We ran r²SCAN on a neutral Ga-on-La antisite in SrLaGa2 (P-1) (32-atom cell, from the pure elements) and found that its formation energy is 1.70 eV.
We ran PBEsol on the (11-20) surface of AcGaF6 (R-3m) (3.6 Å film) and found that its surface energy is 0.40 J m⁻².
We ran r2SCAN+rVV10 on NiSn6Bi (C2/m) and found that its average volume per atom is 28.4 A^3/atom.
When a neutral vacancy on the Ba sublattice in Ba2AgGa4Ge3 (P-4m2) (30-atom cell, from the pure elements) is calculated with PBEsol, the formation energy is 2.93 eV.